Calculated properties

crystal & space group & theory & E$_f$ [eV/atom] \\
\hline
Ca2SnS4 & I-4 & r2SCAN+rVV10 & -1.37 \\
ScGe$_3$As$_5$ & P2$_1$/m, No. 11 & r2SCAN+rVV10 & -0.23 \\
NiBTe3 & P-1 & r2SCAN+rVV10 & -0.09 \\
Ti$_3$Mn$_6$Al$_2$Ge$_2$ (titanium manganese aluminum germanide) & R-3m, No. 166 & GGA-PBEsol & -0.33 \\